Computed values

formula	system	method	remark	adsorption energy (negative if bound) [eV]
CF₂/a-SiO₂ with 4.1 surface OH groups per nm²	coverage 0.69 per nm², intact	HSE06-D3//r²SCAN+rVV10	the same calculation in r2SCAN+rVV10 missed its lab check; one small patch, and a learned potential made the glass; the surface is metastable, as it has a lower form; at best metastable, as a reacted form is lower in r2SCAN+rVV10	-0.52